crystal	case	functional	remark	result
β-Si3N4(0001) slab with 6.0 NH2 and 6.0 NH surface sites per nm²	reaction N-H* + ZnMe2 → N-ZnMe* + CH4 (first ligand exchange), 1.50 nm² cell	HSE06-D3(BJ)//r2SCAN+rVV10 with a ωB97M-V cluster correction	r2SCAN+rVV10 missed its lab check on barriers	Ea (from the adsorbed state) 1.48 eV; relative energy of the TS (separated reactants = 0) 0.87 eV; reverse barrier height measured from the adsorbed product state 1.84 eV; effective activation barrier E_eff (maximum height of any state above any preceding state, desorption included) 1.48 eV
α-cristobalite SiO2(101) surface with 2.4 trimethylsiloxy groups/nm² and 2.4 OH/nm²	etch step (*O)Si(CH3)3 + HF(g) + HF(g) → (*O)SiF(CH3)2 + CH4(g) + HF(g) (HF replacing CH3, with a second HF as the proton's relay), 1.63 nm² cell	RPBE//r2SCAN+rVV10	r2SCAN+rVV10 missed its lab check on barriers; a higher saddle may lie on the way	intrinsic activation energy (relative to the adsorbed reactant) 1.81 eV; transition-state energy vs. reactants at infinite separation 1.28 eV; activation energy of the reverse reaction, measured from the adsorbed products 2.97 eV; max_(i<j) (Ej − Ei) along the reaction path, including desorption 1.81 eV
otherwise clean GaAs(001)-c(4×4)α	reaction PH3(g) + Cl* → PH2* + HCl(g) (exchange with a surface group; the molecule's H atom bonds to the surface group's Cl atom, and the rest of the molecule stays on the surface) at a surface Ga atom, a neighbouring As bears H, the dimer is the middle one of its block, 1.28 nm² cell	RPBE//r2SCAN+rVV10	not checked against measurements; the barrier may be largely the molecule's release from another site	activation barrier from the adsorbed state 1.60 eV; saddle-point energy relative to the separated reactants 1.31 eV; reverse reaction barrier relative to the adsorbed product state 0.12 eV
Cl-covered Si(111)	reaction SiH4(g) + Cl* → SiH3* + HCl(g) (exchange with a surface group; the two bonds swap partners) at a surface Si atom, 1.15 nm² cell	HSE06-D3(BJ)//r2SCAN+rVV10 with a ωB97M-V cluster correction	not checked against measurements; a lower path may exist	Ea (from the adsorbed state) 4.40 eV; relative energy of the TS (separated reactants = 0) 4.23 eV; reverse barrier height measured from the adsorbed product state 3.75 eV; effective activation barrier E_eff (maximum height of any state above any preceding state, desorption included) 4.40 eV
Ge(100)-(2×1), with one OH and one H on each dimer, and every OH on the same side of the row	etch step (*Ge)2(*GeH)Ge(OH) + HF(g) → (*Ge)2GeF(OH) + *GeH2 (HF breaking the Ge-Ge dimer bond), at the Ge that starts bonded to O at 1.80, Ge at 2.44, Ge at 2.45 and Ge at 2.51 Å, whose 2.51 Å bond breaks, 1.28 nm² cell	HSE06-D3(BJ)//r2SCAN+rVV10 with a ωB97M-V cluster correction	r2SCAN+rVV10 missed its lab check on barriers	energy barrier from the adsorbed reactants to the transition state 1.86 eV; relative TS energy (separated reactants = 0) 1.14 eV; back-reaction barrier 1.72 eV
Si0.5Ge0.5(100)-(2×1), with one F on each dimer atom	etch step (*Ge)(*GeF)(*Si)SiF + H(g) → (*GeF)(*Si)SiHF + *Ge• (H• breaking the Si-Ge back bond, from the Si side), at a site with one Si that starts bonded to F at 1.59, Si at 2.35, Ge at 2.39 and Ge at 2.47 Å, whose 2.39 Å bond breaks, 1.22 nm² cell	r2SCAN+rVV10	this method missed its lab check on barriers; for an etchant aimed at that atom, though a free one may go elsewhere; no saddle was found; one random arrangement of the alloy; semilocal DFT tends to lower or remove radicals' barriers	kinetic barrier from the starting point of the reaction pathway 0.00 eV